r2SCAN meta-GGA predicts that rhombohedral indium hafnium nitride (In2Hf5N3) [R-3m, rhombohedral] has a net magnetization of 0.00 Bohr magnetons per atom.